{"formula": "AcBbA BcCaB → AcBbA CaAbC sliding pathway of bilayer α-In2Se3 with its four-coordinate sides face to face", "case": "under a vertical pressure of 1 GPa, sites lettered from the bottom, anions in capitals", "xc": "optB86b-vdW", "remark": "not checked against measurements; a layer's own planes slip at some shifts, so it may keep its form only by symmetry; sensitive to the choice of valence shells", "τ_max for interlayer sliding [MPa]": 510}
{"formula": "bilayer of PtSSe (S-Pt-Se from the bottom) on H-MoTe2 sliding from AbA BaC to AbA CbA stacking", "case": "sites lettered from the bottom, anions in capitals, strained to a common lattice", "xc": "LDA", "remark": "not checked against measurements", "peak interlayer shear stress (out of AbA CbA stacking) [MPa]": 897}
{"formula": "antiparallel bilayer of HfSe2 on GaSe sliding from AbbA BaC to AbbA CbA stacking", "case": "sites lettered from the bottom, anions in capitals, strained to a common lattice", "xc": "LDA", "remark": "not checked against measurements", "peak interlayer shear stress (out of AbbA CbA stacking) [MPa]": 506}
{"formula": "bilayer of H-WSTe (S-W-Te from the bottom) on MoSe2 sliding from AbA BcB to AbA CaC stacking", "case": "sites lettered from the bottom, anions in capitals, strained to a common lattice", "xc": "LDA", "remark": "not checked against measurements", "peak interlayer shear stress (out of AbA BcB stacking) [MPa]": 723}
{"formula": "an antiparallel bilayer of SnS2 on GaSe sliding from AbbA BaC to AbbA CbA stacking", "case": "sites lettered from the bottom, anions in capitals, strained to a common lattice", "xc": "LDA", "remark": "not checked against measurements", "peak interlayer shear stress (out of AbbA CbA stacking) [MPa]": 414}
{"formula": "two-layer stack of PtS2 over GaS in parallel orientation with interlayer slip from AbbA BcA to AbbA CaB", "case": "sites lettered from the bottom, anions in capitals, strained to a common lattice", "xc": "LDA", "remark": "not checked against measurements", "peak interlayer shear stress (out of AbbA BcA stacking) [MPa]": 517}
{"formula": "a bilayer of WSSe (Se-W-S from the bottom) on MoSSe (Se-Mo-S from the bottom) sliding from AbA BcB to AbA CaC stacking", "case": "sites lettered from the bottom, anions in capitals, strained to a common lattice", "xc": "LDA", "remark": "not checked against measurements", "ideal interlayer shear strength for sliding from AbA CaC stacking [MPa]": 762}
{"formula": "anti-aligned bilayer HfSe2 under interlayer sliding (initial stacking AbC AcB, final stacking AbC BaC)", "case": "at +2% biaxial strain, sites lettered from the bottom, anions in capitals", "xc": "r2SCAN+rVV10", "remark": "not checked against measurements", "τ_max for interlayer sliding [MPa]": 245, "2D elastic stiffness constant C11 of the monolayer [N/m]": 69.7, "2D elastic stiffness constant C12 of the monolayer [N/m]": 10.1}
{"formula": "an antiparallel bilayer of SnS2 on GaS sliding from AbbA BaC to AbbA CbA stacking", "case": "sites lettered from the bottom, anions in capitals, strained to a common lattice", "xc": "r2SCAN+rVV10", "remark": "not checked against measurements; the shear stress is rough", "peak interlayer shear stress (out of AbbA BaC stacking) [MPa]": 306}
{"formula": "a parallel bilayer of MoS2 sliding from AbA BcB to AbA CaC stacking", "case": "at +2% biaxial strain, sites lettered from the bottom, anions in capitals", "xc": "r2SCAN+rVV10", "remark": "not checked against measurements", "τ_max for interlayer sliding [MPa]": 468, "2D elastic stiffness constant C11 of the monolayer [N/m]": 125.4, "2D elastic stiffness constant C12 of the monolayer [N/m]": 31.9}
{"formula": "parallel bilayer of MoSe2 on WSe2 sliding from AbA BcB to AbA CaC stacking", "case": "sites lettered from the bottom, anions in capitals, strained to a common lattice", "xc": "LDA", "remark": "not checked against measurements", "peak interlayer shear stress (out of AbA BcB stacking) [MPa]": 601}